* HfCuGeSi (P4/nmm, no. 129), (101)-oriented surface, d_slab = 10.3 Å: DFT-LDA E_vac − EF 5.05 eV
* intermetallic TaMo10 (C2/m, no. 12), (110)-oriented surface, d_slab = 12.4 Å: DFT (PBEsol) E_vac − EF 4.10 eV
* intermetallic CaGaAl2, (001)-oriented film, roughly 11 angstroms thick, using the ordered phase's crystallographic axes, outermost aluminum atoms replaced by magnesium: DFT (PBEsol) E_vac − EF 3.27 eV
* intermetallic Mo2Cr (P-3m1, no. 164), (0001)-oriented surface, d_slab = 13.2 Å: DFT-LDA E_vac − EF 4.17 eV
* intermetallic Pd6AuIn8 (R-3, no. 148), (10-11)-oriented surface, d_slab = 12.5 Å: BEEF-vdW E_vac − EF 4.49 eV
* ruthenium palladium nickel germanide (RuPd2NiGe2) (P42/nmc, no. 137), (100)-oriented surface, d_slab = 7.3 Å: HSE06 hybrid DFT E_vac − EF 4.58 eV
* Fe3Pt2Ni (C2/m), (010) surface, 7.9 Å film: r2SCAN+rVV10 E_vac − EF 4.46 eV
* Nb6CP2 (C2/m), (110) surface, 6.3 Å film: r2SCAN meta-GGA E_vac − EF 3.68 eV